{"compound": "a-InGaZnO (In:Ga:Zn = 4:2:3)", "system": "In atom (neighbours O at 2.02, 2.15, 2.15, 2.23 and 2.37 Å; nearest metal Zn at 2.96 Å; 2.27 Å from the defect) at an O vacancy with one H 3.5 Å away (charge 0; as H on metal; the missing O was bonded to 1 In, 1 Ga and 2 Zn; the metals nearest to the vacant site are In at 1.7 Å, In at 2.2 Å, In at 2.3 Å, Zn at 2.9 Å and Ga at 3.4 Å)", "method": "r2SCAN", "remark": "a learned potential made the glass; this form is never the stable one in HSE06", "spin-up minus spin-down s-electron count in the atomic PAW sphere [electrons]": 0.019, "spin-up minus spin-down p occupancy of the atom's PAW sphere [electrons]": 0.028, "d spin density integrated over the atom's PAW sphere [electrons]": 0.010}